Task: estimate the r2SCAN+rVV10 result for (cyclopentadienyl)tris(dimethylamido)hafnium adsorbed on a full inhibitor layer of iodoethane (bound by EtI → C2H5* + I*; 2.7 per nm²) on clean Cu(111) surface (1.48 nm² cell).
Answer: d(Hf_mol···I_inh), shortest 4.29 Å, vertical position of the precursor's Hf atom relative to the topmost non-hydrogen atom of the unperturbed layer, positive above 3.8 Å and net charge of the adsorbed molecule by Bader charge analysis -0.02 e